Simulation summary

CuLi2RbS2 (P-6m2); PET-OMAD-S (machine-learned potential); E_f: -0.34 eV per atom
Al3B5N8 (Pmm2); r2SCAN (remark: doubtful: it includes the strain energy of another functional's geometry); E_f: -1.02 eV per atom
PtHfSi2 (Pmn2_1); r2SCAN; E_f: -0.63 eV per atom
Al3NiCu (P3m1); SevenNet-0 (machine-learned potential); E_f: -0.43 eV per atom
YAlO3 (R32); PBEsol; E_f: -3.18 eV per atom; vs observed: YAlO3 (perovskite, Pnma): formation enthalpy = -1813.4 kJ/mol (298 K)
FeNiP2Br2 (Pm); PET-OMat-S (machine-learned potential); E_f: -0.21 eV per atom
In9VCa (P6_3/mmc); PBE; E_f: 0.01 eV per atom
4H-SiC; PET-MAD-S 1.6 (machine-learned potential); E_f: -0.34 eV per atom; vs observed: formation enthalpy = -66.6 kJ/mol (4H)